Q: What does r2SCAN+rVV10 give for YCuS$_{2}$ (100) [Pnma] deposited on InP (110) [F$\bar{4}$3m]?
A: The work of separation is 0.48 J m⁻², the shortest interfacial contact distance is 2.17 Å and the dipole potential step across the interface is -0.21 eV.

Task: estimate the r2SCAN+rVV10 result for InGaSb$_{2}$ (100) [P$\bar{4}$m2] [zincblende (110)] deposited on AgI (110) [F$\bar{4}$3m].
Answer: work of separation 0.69 J m⁻², shortest interfacial contact distance 2.67 Å and potential energy step across the interfacial dipole layer -0.48 eV